First-principles data

| Compound | Symmetry | Case | Functional | out-of-plane (c-axis) ρλ product [10⁻¹⁶ Ω m²] |
|---|---|---|---|---|
| LaAu2Ge2 | I4/mmm, #139 | - | PBEsol | 14.39 |
| VTa2W3 | P4/mmm, #123 | in the TiTa2W3 lattice | r2SCAN | 8.034 |
| Ba2N | P4/nmm, #129 | - | PBEsol | 279.7 |
| CaHf2Pt3 | P4/mmm, #123 | - | r2SCAN | 20.13 |